First-principles data

At the r²SCAN level, N on O's site near the interface of amorphous SiO2 on amorphous InGaZnO4 (model 2) (1.5 Å into the amorphous InGaZnO4 from interface 1) (remark: one site in one model; one charge is only metastable; the defect moves or rebonds away from this site; a nearby site is lower; a lower state of another sort isn't counted; includes a wider rearrangement of the stack; an unsure charge correction; the same calculation in HSE06 missed its lab check) shows a +4/+3 trap level above the valence band edge of amorphous InGaZnO4 of 2.55 eV.
At the TASK level, an O-vacancy defect with NH added, near the a-Al2O3/a-InGaZnO4 heterointerface (a-InGaZnO4 side of interface 1, d = 6.4 Å) (remark: one site in one model; a metastable level in HSE06; the glass itself may hold the carrier; the passivant doesn't stay bonded at the defect; includes a wider rearrangement of the stack; an unsure charge correction; its depth differs with its charge; the same calculation in HSE06 missed its lab check) shows a +5/+4 trap level above the valence band edge of amorphous InGaZnO4 of 0.15 eV and a +2/+1 trap level above the valence band edge of amorphous InGaZnO4 of 0.63 eV.
At the HISS level, In-on-Hf substitutional defect near the amorphous HfO2/amorphous InGaZnO4 heterointerface (layer: amorphous HfO2, distance from interface 1: 2.1 Å, bonded atoms: 7 O) (remark: one site in one model; a metastable level in HSE06; involves a charge at which the stack's own anions bond to each other; the same calculation in HSE06 missed its lab check) shows a +1/0 trap level above the valence band edge of amorphous InGaZnO4 of 2.55 eV.